Simulation summary

According to PBEsol on rescaled r²SCAN geometries, interstitial Cl in RhSi (space group Pnma) (most stable site, Cl taken from Cl2 gas) (remark: not checked against measurements) has a solution energy E_sol excluding zero-point energy of 4.90 eV and an energy of solution corrected for zero-point vibrations using r2SCAN frequencies of 4.94 eV.

At the HSE06 ΔSCF level, an O atom (bonded to 3 Ga at 1.88 to 1.98 Å; 2.3 Å from the defect's centre; 4.1 Å into the amorphous InGaZnO4 from the interface) at N on O's site with added H (charge +5; spin moment 1 μB; 3.7 Å into the amorphous InGaZnO4 from the interface) in a stack of bilayer of a-Al₂O₃ on top of a-InGaZnO₄ (remark: atoms' shifts narrowly missed their lab check; one small model of the interface; the mean of any spin-split line; includes a wider rearrangement of the stack; an unsure alignment; atoms move off their sites) shows an O 1s core-level shift relative to the same atom in the defect-free structure of 1.22 eV.

According to r²SCAN with a full core hole, the mean spectrum of 8 random O atoms in amorphous InGaZnO₄ with a low mass density of 5.53 g cm⁻³ (undefected host, quenched structure no. 6, broadening width 1 eV, energies corrected to reproduce the experimental peak in ZnO) (remark: not checked against measurements; a learned potential made the glass) has a σ_abs at the only O K-edge peak of 1.00 Mb.

At the r2SCAN level, an O atom (neighbours Ga at 1.88 Å (which has 4 O), Ga at 2.01 Å (5 O), In at 2.13 Å (5 O), In at 2.45 Å (5 O); 3.39 Å from the defect) at an O vacancy (charge 0; the missing O was bonded to 1 In, 1 Ga and 2 Zn; nearest metals In at 1.7 Å, Zn at 1.9 Å, Zn at 2.2 Å, Ga at 2.6 Å and In at 3.6 Å) in non-crystalline In–Ga–Zn oxide with [In]:[Ga]:[Zn] = 3:2:1 (remark: such values missed their lab check; a learned potential made the glass; includes a lasting rearrangement of the glass; the sign means little, as η is near 1) shows a C_Q (e²qQ/h) of ¹⁷O of 2.84 MHz and an EFG asymmetry parameter η of 0.90.

At the HISS level, C on Si's site next to interstitial F in α-quartz SiO2 (space group P3221) (net spin 1 μB at charge -2 and 0 μB at charge -3) (remark: it has rearranged away from the named sites; the pair isn't bound at some charges; an unsure charge correction) shows a total mass-weighted distortion ΔQ (-2/-3) of 15.27 amu^½ Å and a largest atomic displacement between the -2 and -3 charge states of 1.71 Å.

At the ωB97M-V/SMD//B3LYP-D4 level, HCl attack on a ScCl₂(H₂O)-NHSc(OH)₂(H₂O) cluster representing ScN with Sc–N bond rupture in aqueous medium (pathway with the new ligand coordinating to the metal first, 3 additional explicit waters, preformed etchant complex at 1 mol/L) (remark: this method missed its lab check; includes the metal's uptake of water; the metal may hold too few waters; forms with a further bridge, which can be much lower, were left out) shows a reactant-complex free energy at 25 °C, referenced to the free reactants of -129.8 kJ/mol, a Gibbs free energy of the first transition state (Sc-Cl bond formation) relative to the separated reactants at 25 °C of -103.8 kJ/mol, a free energy at 25 °C of the intermediate with the bond unbroken and a new non-aqua ligand on the metal centre, relative to the isolated reactants of -151.2 kJ/mol, a G(TS2) − G(separated reactants) for Sc–N bond breaking with H transfer at 25 °C of -79.8 kJ/mol and a G_rel of the product complex (25 °C, reference: infinitely separated reactants) of -186.5 kJ/mol.

According to r²SCAN+rVV10, the band of the skeletal bend at N bonded to two C, Hf and Ru (one mode per cell) at the reacting site after the step Hf(NMe2)4 → Hf(NMe2)3* + NMe2* on Ru(0001)-(2×2)-O (hcp hollow, 1/4 ML) (supercell cross-section 1.0 nm²) (remark: not checked against measurements; the product may have lower forms) has an IR intensity per cell from the dynamic dipole normal to the surface of 1.6 km/mol.

According to r²SCAN+rVV10, a free-standing (201) film of 8 cation layers cut from antipolar orthorhombic (Pbca) Hf0.5Zr0.5O2 (indexed on a 10.0 × 5.2 × 5.1 Å cell, Hf and Zr in alternate planes, with 3 H2O taken up on each face per 75 Å² cell) (remark: not checked against measurements; sensitive to the arrangement of H) has a mean cation–O bond length for 3-coordinate O on the higher-vacuum-level side of 2.10 Å, an average Bader charge of 3-fold cation-coordinated oxygen at the higher-vacuum-level surface of -1.30 e, a ⟨d(OH–cation)⟩ for OH bound to 1 cation (higher-vacuum-level surface) of 1.98 Å, an average Bader charge q(OH) at sites with 1 nearest-neighbour cation on the face of higher vacuum level of -0.65 e, a mean length of the bonds from μ_2-OH to cations on the higher-vacuum-level face of 2.19 Å and a mean q_Bader of OH bound to 2 cations (face with higher E_vac) of -0.70 e.

According to RPBE, W on Ir(111)-supported pseudomorphic bilayer Ru (one adatom) (remark: the same calculation in r2SCAN+rVV10 missed its lab check on metal adatoms; the added element's arrangement is assumed) has an energy of adsorption from the free atom (negative for stable adsorption) of -6.304 eV.

According to r2SCAN, vacancy-assisted In migration in CoSi₂ (space group Fm3̄m) (substitutional on the Si site, paired with V_Si) (remark: not checked against measurements; may not be converged with the cell's size; the host rearranges differently round the pair and the lone vacancy) has an Eb(solute–vacancy), with Eb > 0 for attraction of 0.62 eV.

According to DD-r²SCAN, Ti on Hf's site next to interstitial H in HfSiO4 (space group I41/amd) (in its lowest form at each charge) (remark: not checked against measurements) has a V_rel (q = 0) of 0.3 Å³.

At the rev-vdW-DF2 with HSE06 band edges level, Se_{S} in CdI2-type HfS₂ (atoms exchanged with reservoirs of the pure elements) (remark: not checked against measurements) shows a formation energy (EF = Eg/2) of 0.43 eV and an energetically most favorable charge state, Fermi level halfway between VBM and CBM of 0.00 e.

At the HSE06 level, a Si vacancy near the interface of SiO2 on 4H-SiC(11-20) (2.3 Å into the 4H-SiC from interface 1, at a site bonded to 4 C) (remark: one site in one model; the defect moves or rebonds away from this site; a broken-symmetry spin state; this method missed its lab check) shows an effective correlation energy U (negative for negative-U behavior), charge state -1 of 0.47 eV.

At the binary-encounter-Bethe (BEB) theory on G0W0 levels//ωB97X-D3(BJ) level, gaseous Hf(NMe2)3(O2CH) (name: tris(dimethylamido)(formato)hafnium) (remark: not checked against measurements) shows a maximum total electron ionization cross section σ_max of 36.2 Å² and an electron ionization (EI) cross-section peak energy of 76 eV.

At the r²SCAN+rVV10 level, the band of the antisymmetric deformation of CH3 bonded to N (mixed with the umbrella of CH3 bonded to N; 12 modes per cell) at the reacting site after the step O-H* + Hf(NMe2)4 → O-Hf(NMe2)3* + HNMe2 on β-Si₃N₄(0001) surface terminated with 6.0 OH and 6.0 NH per nm² (supercell cross-section 1.5 nm²) (remark: such values missed their lab check in r2SCAN+rVV10; the product may have lower forms) shows a lowest harmonic normal-mode frequency within the band of 1438 cm⁻¹ and an upper end of the band's harmonic frequency range of 1515 cm⁻¹.

According to PBEsol, Cu on the Al site at the coincidence interface between IrAl(110) and O-terminated α-quartz SiO₂(0001) (one impurity atom per 1.27 nm², near-coincidence match of 10:6 surface cells, in-plane rotation 0°, misfit accommodated by straining SiO₂ 1.4% and -0.6%) (remark: the same calculation in r2SCAN missed its lab check; an idealized interface, with no sites tried inside the SiO2; the partner has distorted; the conductor would break within itself first; the fracture surfaces are metastable; the bare oxygen-rich face may have a lower form) has a Rice-Wang embrittlement energy per solute atom, signed negative for embrittlers and positive for cohesion enhancers, solute ending up on the IrAl fracture surface of -0.97 eV.

At the r²SCAN+rVV10 level, the reaction Al-N + HCl → Al-Cl + H-N of one molecule with one Al-N bond in Al₃O₃N glass (product state of a bond of 1.84 Å taken as typical, attacked Al having 1 O and 3 N neighbours, leaving N having 4 Al neighbours at 102°, 107° and 118° from the bond) (remark: a learned potential made the glass; other bonds change too; the molecule falls apart with no barrier; the attacked bond doesn't fully break) shows an interatomic distance from the attacked Al center to the leaving-group N of 1.90 Å, a distance of the molecule's chlorine atom from the attacked aluminum atom of 2.62 Å, a distance between the attacking molecule's chlorine and the transferring hydrogen of 2.01 Å and a distance of the transferred hydrogen atom from the leaving nitrogen atom of 1.02 Å.

At the r²SCAN + transition-state theory level, Cl_i defect in amorphous In-Ga-Zn oxide, cation ratio In:Ga:Zn = 4:2:3 (averaged over sites) (remark: a learned potential made the glass; not checked against measurements; a lower hop is often missed; one hop doesn't show how mobile it is) shows a decimal logarithm of the per-second rate for Cl hopping to another site over the lowest barrier, charge -1, at 100 °C of -2.3, a decimal logarithm of the per-second rate for Cl hopping to another site over the lowest barrier, charge -1, at 250 °C of 2.0 and a decimal logarithm of the per-second rate for Cl hopping to another site over the lowest barrier, charge -1, at 400 °C of 4.4.

According to ωB97M-V//r²SCAN+rVV10, the etch step SOCl2(g) → Cl (on 2 Zr) + SOCl (on 1 O and 2 Zr), with the surface's Zr-O parted (SOCl2 breaking its S-Cl bond) on uncovered monoclinic ZrO₂ (001) (1.07 nm^2 surface supercell) (remark: not checked against measurements; the surface is metastable, as it has a lower form) has an adsorption energy of the unreacted molecule (negative = exothermic) of -1.39 eV and an energy change from the separated reactants to the product of -3.59 eV.

At the PBE0-D3(BJ)//ωB97X-D3(BJ) level, the gas-phase protolysis Ru(acac)3 + HCl → Ru(acac)2Cl + Hacac (Hacac: acetylacetone (enol), acac: acetylacetonate) (remark: the same calculation in ωB97M-V missed its lab check on transition metals' reaction enthalpies) shows a ΔH of reaction at 298 K of 65.8 kJ/mol.

At the rev-vdW-DF2//r²SCAN+rVV10 level, SiH₃(NiPr₂) adsorbed on a bare GaN(101̄0) slab (coverage 1.01 per nm², reacted: split into SiC6H16N (on Ga and N) and H (on Ga), 1 Si-H bond opened) (remark: not checked against measurements; other products may be lower) shows an energy change on reactive adsorption of the gas-phase molecule (negative if exothermic) of -2.89 eV.

According to r²SCAN molecular dynamics, the recoil ejection of WF from the surface of initially clean W(110) with 3.5 F atoms added per nm² (outward normal recoil on the WF moiety as a whole, bridging ligands shared with neighbours included, surface coordination 10 W-W/1 F-W, W 1.57 Å down from the highest atom, 0.85 nm² surface cell, 0 K, 11.69 eV, one trajectory) has an upward displacement of the WF after 16.15 fs of 0.530 Å, an upward displacement of the WF after 33.42 fs of 1.05 Å, an upward displacement of the WF after 49.95 fs of 1.50 Å, an upward displacement of the WF after 72.26 fs of 2.03 Å, an upward displacement of the WF after 96.81 fs of 2.50 Å and an upward displacement of the WF after 131.26 fs of 3.01 Å.

At the r2SCAN level, a single interstitial Ge atom in a-Hf₄₁Si₁₁N₄₈ (largest-void insertion with ionic relaxation, mean of the per-site values) (remark: a learned potential made the glass) shows a Ge Bader charge at the local minimum of -0.44 e, a Bader atomic volume of Ge in the relaxed resting position of 21.9 Å³, a local moment on the Ge atom at its resting site of 0 μB and a shortest interatomic distance from Ge after relaxation of 2.09 Å.

At the ωB97M-V//ωB97X-D3(BJ) level, the gas-phase dissociation MnCp(CO)2(NCMe)⁺ → MnCp(CO)2 + MeCN⁺ (NCMe: acetonitrile) (remark: not checked against measurements; the double hybrid and the other functionals disagree; a ground state's spin is unsure) shows a ΔE_diss(0 K) of 6.96 eV.